Simulation summary

formula & system & method & remark & result \\
\hline
an α-In2Se3-type monolayer of Ga2S3 & uniform polarization reversal at fixed lattice, starting with the fourfold metal below and sixfold above, s is the path length over all atoms & r2SCAN+rVV10 & not checked against measurements & height of the middle anion above the metals' mean at s = 2.01 Å 0.00 Å \\
MoOBr4 adsorbed on Si-terminated tetragonal MoSi2(112) & - & RPBE//rev-vdW-DF2 & the same calculation in rev-vdW-DF2 missed its lab check; the surface itself rearranges; some starts fell apart, so it may be short-lived & adsorption energy E_ads (negative = bound) -1.87 eV; formation energy (reference phases: Mo(s), HBr(g), H₂O(g), H₂(g)) -2.82 eV \\
the aqueous cleavage of the Si-Cl bond of Si(SiH3)3-Cl (a cluster model of silicon after a halogen's etch) by HF2⁻ & 3 further explicit waters, etchant at 1 mol/L, direct path with no adduct & ωB97M-V/SMD//B3LYP-D4 & this method missed its lab check & electronic energy of the pre-reaction complex with respect to the separated reactants -41.4 kJ/mol; Eel(product complex) − Eel(separated reactants) -89.8 kJ/mol \\
Si dangling bond (backed by three N) with added Cl near the interface of SiO2 on Si3N4 & 6.8 Å deep in a-Si₃N₄, measured from interface 1 & TASK & one site in one model; a metastable level in HSE06; the glass itself may hold the carrier; a lower structure may be missing; the passivant doesn't stay bonded at the defect; the defect moves or rebonds away from this site; the same calculation in HSE06 missed its lab check & +2/+1 trap level above the valence band edge of amorphous Si₃N₄ 0.21 eV \\